| formula | space group | case | method | result |
|---|---|---|---|---|
| BaHgTe₂ | R-3m | keeping the PbHgTe₂ lattice | SCAN | calculated band gap 0.5 eV |
| GaBNP | P3m1 | - | DFT-LDA | calculated smallest direct gap 0.366 eV |
| 1T-PtSe2 | P-3m1 | +1.5% shear strain between [1-100] and [0001] | PBE+D3(BJ) | density of states within about 0.2 eV of the Fermi level 0.246 states/eV per atom; energy relative to the unstrained cell 0.644 meV/atom; shear stress 0.675 GPa |
| OsTeSe | Pmn2₁ | - | r2SCAN meta-GGA | energy of formation -0.2 eV/atom |
| Ruddlesden-Popper Sr2SnO4 | I4/mmm | -1.2% biaxial strain in the (100) plane | DFT (PBEsol) | hole mass (harmonic mean over directions) 1.300 m_e; energy relative to the unstrained cell 4.108 meV/atom; mean in-plane stress, positive in tension -3.560 GPa |
| ordered Hf₀.₈Zr₀.₂N | R-3m | - | DFT-LDA | density of states within about 0.2 eV of the Fermi level 0.328 states/eV per atom |
| Ag₂CoFeF₇ | Ima2 | - | PBE+U | largest spin moment on one atom 4.400 μB |
| SnSiO4 | P2 | - | AM05 | calculated smallest direct gap 2.734 eV |